1. adsorbate-free W(110) surface, ordered monolayer of the thiol C6H6S (R-SH → RS* + ½ H2, R = phenyl), packing density 4.72 molecules/nm², 2 per supercell: rev-vdW-DF2 (remark: this kind of calculation missed its lab check) monolayer thickness (from the uncoated surface's top atom to the molecules', not counting H) 6.3 Å
2. adsorbate-free Au(111) surface, ordered monolayer of the phosphonic acid C18H39O3P (R-PO(OH)2 → RPO3H* + ½ H2, R = octadecyl), packing density 3.43 molecules/nm², 1 per supercell: rev-vdW-DF2 (remark: this kind of calculation missed its lab check; without the herringbone reconstruction) monolayer thickness (from the uncoated surface's top atom to the molecules', not counting H) 17.2 Å
3. adsorbate-free Mo(110) surface, ordered monolayer of the phosphonic acid C11H25O4P (R-PO(OH)2 → RPO3H* + ½ H2, R = 11-hydroxyundecyl), packing density 4.77 molecules/nm², 1 per supercell: rev-vdW-DF2 (remark: this kind of calculation missed its lab check) monolayer thickness (from the uncoated surface's top atom to the molecules', not counting H) 15.7 Å
4. hydroxyl-terminated α-Al2O3(0001) (bridging OH, 15.3 nm⁻²), ordered monolayer of the silanetriol C2H8O3Si (O-H* + R-Si(OH)3 → O-Si(OH)2R* + H2O, R = ethyl), packing density 3.41 molecules/nm², 2 per supercell: rev-vdW-DF2 (remark: this kind of calculation missed its lab check; the silanes aren't cross-linked) monolayer thickness (from the uncoated surface's top atom to the molecules', not counting H) 4.3 Å
5. clean Cu2O(111) surface, ordered monolayer of the carboxylic acid C3H6O2 (R-COOH → RCOO* + H*, R = ethyl, H* on a surface anion), packing density 3.23 molecules/nm², 1 per supercell: rev-vdW-DF2 (remark: this kind of calculation missed its lab check; a non-stoichiometric surface may be more stable; protons moved, so the layer isn't quite the equation's product; includes a rearrangement of the surface) monolayer thickness (from the uncoated surface's top atom to the molecules', not counting H) 3.6 Å
6. adsorbate-free Ru(0001) surface, ordered monolayer of the phosphonic acid C2H7O3P (R-PO(OH)2 → RPO3H* + ½ H2, R = ethyl), packing density 4.54 molecules/nm², 2 per supercell: rev-vdW-DF2 (remark: this kind of calculation missed its lab check) monolayer thickness (from the uncoated surface's top atom to the molecules', not counting H) 5.0 Å
7. pristine (-111) facet of monoclinic-phase HfO2, ordered monolayer of the thiol C8H18S (R-SH → RS* + H*, R = octyl, H* on a surface anion), packing density 2.29 molecules/nm², 1 per supercell: rev-vdW-DF2 (remark: this kind of calculation missed its lab check) monolayer thickness (from the uncoated surface's top atom to the molecules', not counting H) 4.9 Å
8. adsorbate-free Cu(111) surface, ordered monolayer of the phosphonic acid C11H25O3P (R-PO(OH)2 → RPO3H* + ½ H2, R = undecyl), packing density 4.55 molecules/nm², 1 per supercell: rev-vdW-DF2 (remark: this kind of calculation missed its lab check) monolayer thickness (from the uncoated surface's top atom to the molecules', not counting H) 14.1 Å
9. pristine (001) facet of monoclinic-phase WO3, ordered monolayer of the alcohol C4H10O (R-OH → RO* + H*, R = butyl, H* on a surface anion), packing density 3.69 molecules/nm², 2 per supercell: rev-vdW-DF2 (remark: this kind of calculation missed its lab check; protons moved, so the layer isn't quite the equation's product) monolayer thickness (from the uncoated surface's top atom to the molecules', not counting H) 3.4 Å
10. adsorbate-free Ir(111) surface, ordered monolayer of the thiol C12H26S (R-SH → RS* + ½ H2, R = dodecyl), packing density 4.49 molecules/nm², 2 per supercell: rev-vdW-DF2 (remark: this kind of calculation missed its lab check) monolayer thickness (from the uncoated surface's top atom to the molecules', not counting H) 14.1 Å
11. OH-terminated α-quartz SiO2(0001) with 9.7 geminal OH groups per nm², ordered monolayer of the silanetriol C4H12O3Si (O-H* + R-Si(OH)3 → O-Si(OH)2R* + H2O, R = butyl), packing density 3.25 molecules/nm², 2 per supercell: rev-vdW-DF2 (remark: this kind of calculation missed its lab check; the silanes aren't cross-linked; includes a rearrangement of the surface) monolayer thickness (from the uncoated surface's top atom to the molecules', not counting H) 5.8 Å
12. pristine anatase TiO2(101), ordered monolayer of the phosphonic acid C12H27O3P (R-PO(OH)2 → RPO3H* + H*, R = dodecyl, H* on a surface anion), packing density 3.45 molecules/nm², 2 per supercell: rev-vdW-DF2 (remark: this kind of calculation missed its lab check) monolayer thickness (from the uncoated surface's top atom to the molecules', not counting H) 12.1 Å
13. bare Ni(111), ordered monolayer of the thiol C2H6S (R-SH → RS* + ½ H2, R = ethyl), 5.5 molecules per nm², 2 per cell: rev-vdW-DF2 (remark: this kind of calculation missed its lab check) monolayer thickness (from the uncoated surface's top atom to the molecules', not counting H) 4.2 Å
14. clean TiN(100) surface, ordered monolayer of the carboxylic acid C7H6O2 (R-COOH → RCOO* + ½ H2, R = phenyl), packing density 4.48 molecules/nm², 2 per supercell: rev-vdW-DF2 (remark: this kind of calculation missed its lab check) monolayer thickness (from the uncoated surface's top atom to the molecules', not counting H) 6.9 Å
15. adsorbate-free Ta(110) surface, ordered monolayer of the phosphonic acid C12H27O3P (R-PO(OH)2 → RPO3* + H2, R = dodecyl), packing density 3.72 molecules/nm², 2 per supercell: rev-vdW-DF2 (remark: this kind of calculation missed its lab check) monolayer thickness (from the uncoated surface's top atom to the molecules', not counting H) 13.2 Å
16. adsorbate-free Ag(111) surface, ordered monolayer of the thiol C8H18S (R-SH → RS* + ½ H2, R = octyl), packing density 4.63 molecules/nm², 1 per supercell: rev-vdW-DF2 (remark: this kind of calculation missed its lab check; without the metal adatoms that real thiolates bind) monolayer thickness (from the uncoated surface's top atom to the molecules', not counting H) 10.5 Å
17. bare Co(0001), ordered monolayer of the carboxylic acid C7H6O2 (R-COOH → RCOO* + ½ H2, R = phenyl), 3.17 molecules per nm², 1 per cell: rev-vdW-DF2 (remark: this kind of calculation missed its lab check) monolayer thickness (from the uncoated surface's top atom to the molecules', not counting H) 6.9 Å
18. bare GaN(10-10), ordered monolayer of the thiol C12H26S (R-SH → RS* + H*, R = dodecyl, H* on a surface anion), 4.06 molecules per nm², 2 per cell: rev-vdW-DF2 (remark: this kind of calculation missed its lab check) monolayer thickness (from the uncoated surface's top atom to the molecules', not counting H) 12.8 Å